Calculated properties

reaction Sc(C2H5)Cp2* → ScCp2* + C2H5* on Al/Sc-terminated Al3Sc(111)
functional: rev-vdW-DF2
remark: the saddle has no imaginary mode on a rigid slab
Sc-C distance in the transition state (breaking bond): 3.00 Å
net Bader charge on the adsorbate in the transition state: -0.47 e
zero-point correction to the forward barrier: -0.02 eV

isolated neutral Mg–Ag atom pair, lowest state found, referenced to the free atoms
functional: scalar-relativistic MP2
remark: not checked against measurements
interaction energy (0.5 Å apart): 1087.1 eV
interaction energy (0.6 Å apart): 618.8 eV
interaction energy (0.7 Å apart): 374.4 eV
interaction energy (0.8 Å apart): 236.9 eV
interaction energy (0.9 Å apart): 153.5 eV
interaction energy (1 Å apart): 98.61 eV

4H-SiC, Sc-for-Si substitution, lowest-energy configuration for each charge state
functional: DD-r2SCAN
remark: not checked against measurements
lowest principal value of the elastic dipole (positive if it expands the crystal) (charge -1, Fermi level at the valence band top): 13.4 eV
middle principal value of the elastic dipole (positive if it expands the crystal) (charge -1, Fermi level at the valence band top): 15.1 eV
highest principal value of the elastic dipole (positive if it expands the crystal) (charge -1, Fermi level at the valence band top): 15.1 eV

amorphous SiO2 film surface with an areal OH density of 4.1/nm², reaction [C5H15N2Si]* + Ru(tmm)(CO)3 → [C5H15N2Si]Ru(tmm)(CO)2* + CO (Ru(tmm)(CO)3 = tricarbonyl(trimethylenemethane)ruthenium) at a full inhibitor layer of tris(dimethylamino)(methyl)silane (bound by SiMe(NMe2)3 + H* → SiC5H15N2* + C2H7N; 1.4 per nm²), 1.45 nm² supercell, gas pressure 10 Pa
functional: transition-state theory on optB88-vdW//r2SCAN+rVV10
remark: not checked against measurements; an unconfirmed saddle; one patch of a glass that a learned potential made; the slab has a lower form; with estimated vibrations
log10 of the net rate per site in s⁻¹, ignoring competing reactions (150 °C): -15.9
log10 of the net rate per site in s⁻¹, ignoring competing reactions (250 °C): -13.2
log10 of the net rate per site in s⁻¹, ignoring competing reactions (350 °C): -11.3

amorphous Si3N4 with 4.3 NH2 and 4.3 NH per nm², full inhibitor layer of pivalic acid (bound by tBuCOOH + NH2* → C5H9O2* + NH3), 1.16 nm² cell, 3.4 molecules per nm²
functional: rev-vdW-DF2//r2SCAN+rVV10
remark: r2SCAN+rVV10 missed its lab check on layers' densities and losses; one patch of a glass that a learned potential made; the slab has a lower form
mean reaction energy per molecule: -0.55 eV
reaction energy of putting back the most weakly held molecule: -0.25 eV

HfO2:Sr (Pca2₁, 3.12% cation-site substitution, 1.56% of O sites vacant for charge balance), Hf31SrO63 SQS (one configuration), (001) film strained biaxially by -2%, collective polarization reversal with role reversal of polar and spacer layers
functional: r2SCAN+rVV10
remark: not checked against measurements
switching barrier: 88.5 meV per formula unit
energy of the reversed state relative to the start, with the dopants left in place: 29.3 meV per formula unit
spontaneous polarization (half the charge switched along c): 55.7 μC/cm²

individual ruthenium adatom on a two-monolayer pseudomorphic silver film on W(110)
functional: transition-state theory on PBEsol with r2SCAN+rVV10's prefactor
remark: not checked against measurements; the adatom is partly embedded, or the surface buckles under it; probably depends on the cell's size; the added element's arrangement is assumed
rate per path of hopping in the easiest direction (25 °C): 13000 s⁻¹
rate per path of hopping in the easiest direction (100 °C): 630000 s⁻¹
rate per path of hopping in the easiest direction (250 °C): 5.1e+07 s⁻¹
rate per path of hopping in the easiest direction (400 °C): 5.8e+08 s⁻¹

gas-phase dissociative electron attachment e⁻ + BMe2(NHtBu) → BMe(NHtBu)⁻ + CH3
functional: ωB97M-V//ωB97X-D3(BJ)
remark: not checked against measurements
thermochemical threshold energy at 0 K: 4.30 eV

amorphous GaZnO_x (Ga/Zn = 5/1), O atom (bonded to 1 Ga and 3 Zn; 2.85 Å from the defect) at an O vacancy holding two H (charge 0; as two H on metals; the missing O was bonded to 2 Ga and 2 Zn; nearest metals Zn at 1.8 Å, Ga at 2.0 Å, Ga at 2.1 Å, Zn at 2.3 Å and Ga at 3.3 Å)
functional: HSE06 on r2SCAN geometries
remark: such values missed their lab check; a learned potential made the glass; the sign means little, as η is near 1
quadrupole coupling C_Q of ¹⁷O: 3.62 MHz

Cl-terminated Ge(110), reaction H(g) + Cl* → HCl(g) (abstraction by a radical) at a surface Ge atom, in-plane supercell area 1.36 nm²
functional: transition-state theory on HSE06-D3(BJ)//r2SCAN+rVV10 with a ωB97M-V cluster correction
remark: r2SCAN+rVV10 missed its lab check on barriers; includes the strain of a crowded layer
log10 of the rate of crossing the barrier in s⁻¹ (from the gas at 1 Torr, per free site, 300 °C): 4.3
log10 of the rate of crossing the barrier in s⁻¹ (from the gas at 1 Torr, per free site, 400 °C): 4.6
log10 of the rate of crossing the barrier in s⁻¹ (from the gas at 1 Torr, per free site, 500 °C): 4.8

ZrNCl (β form, freestanding monolayer) with O in place of one N atom
functional: HSE06
remark: such sites, shapes and spins missed their lab check
net spin moment (charge +1): 0.0 μB
distance from the O atom to its nearest neighbour, Zr (charge +1): 2.17 Å
Bader charge of the O atom (charge +1): -1.39 e

amorphous InGaO_x (In/Ga = 1/2), Ga atom (bonded to 5 O; 2.70 Å from the defect) at interstitial H (charge -1; as a hydroxyl; nearest metals Ga at 2.3 Å, Ga at 2.6 Å, Ga at 2.7 Å, In at 2.8 Å and Ga at 3.1 Å)
functional: r2SCAN
remark: such values missed their lab check; a learned potential made the glass; metals trap two of the electrons, and in HSE06 such forms are almost never as stable as charge +1; includes a lasting rearrangement of the glass
quadrupole coupling C_Q of ⁷¹Ga: -16.2 MHz
field-gradient asymmetry η: 0.30

wurtzite AlN with Mg on 16.7% of the cation sites and Si on 16.7% of the cation sites, stress-free, one quasi-random Al32Mg8Si8N48 cell, single domain
functional: r2SCAN+rVV10
remark: not checked against measurements
elastic constant C11: 375 GPa
elastic constant C12: 133 GPa
elastic constant C13: 105 GPa
elastic constant C33: 348 GPa
elastic constant C44: 114 GPa

a-InGaZnO (In:Ga:Zn = 1:3:6), Zn atom (bonded to 4 O; to 6 O without the defect; 3.44 Å from the defect) at an O vacancy holding one H (charge -1; as H on metal; the missing O was bonded to 2 In, 1 Ga and 1 Zn; nearest metals In at 2.0 Å, Zn at 2.0 Å, Ga at 2.5 Å, In at 2.6 Å and Zn at 3.1 Å)
functional: LAK on r2SCAN geometries
remark: such values missed their lab check; a learned potential made the glass; the structure isn't a minimum in HSE06; metals trap two of the electrons, and in HSE06 such forms are almost never as stable as charge +1; includes a lasting rearrangement of the glass
quadrupole coupling C_Q of ⁶⁷Zn: -17.3 MHz

a-InGaZnO (In:Ga:Zn = 1:2:1), In atom (neighbours O at 2.07, 2.19, 2.19, 2.20 and 2.21 Å; nearest metal Zn at 3.06 Å; 2.4 Å from the defect) at an O vacancy holding one H (charge 0; as H on metal; the missing O was bonded to 2 In and 1 Ga; nearest metals Zn at 1.7 Å, Ga at 1.9 Å, In at 2.4 Å, In at 2.5 Å and In at 3.8 Å)
functional: HSE06 on r2SCAN geometries
remark: not checked against measurements; a learned potential made the glass; it may ionize in a larger cell; this method's Ga and In couplings were 30 to 70% too small in two measured radicals; the isotropic part lacks core polarization; this form is never the stable one in HSE06
isotropic ¹¹⁵In hyperfine coupling: 116 MHz
principal ¹¹⁵In hyperfine value (smallest in size): 113 MHz
principal ¹¹⁵In hyperfine value (middle in size): 114 MHz
principal ¹¹⁵In hyperfine value (largest in size): 123 MHz

isolated neutral Te–I atom pair, lowest state found, referenced to the free atoms
functional: scalar-relativistic CCSD(T)
remark: not checked against measurements
interaction energy (1.4 Å apart): 68.20 eV
interaction energy (1.5 Å apart): 46.94 eV
interaction energy (1.6 Å apart): 31.89 eV
interaction energy (1.8 Å apart): 13.58 eV
interaction energy (2 Å apart): 4.544 eV
interaction energy (2.2 Å apart): 0.326 eV